Simulation summary

Calculations on a neutral titanium vacancy defect (Vac_Ti) in macedonite (PbTiO3) (30-atom supercell, referenced to the pure elements) with LDA (remark: doubtful: it includes the strain energy of another functional's geometry) yield a defect formation energy of 12.22 eV. Calculations on a neutral Mo-on-Ti antisite in HfTiMo2Si4 (C2/m) (32-atom cell, from the pure elements) with PET-MAD-S 1.6 (machine-learned potential) yield a defect formation energy of 0.70 eV.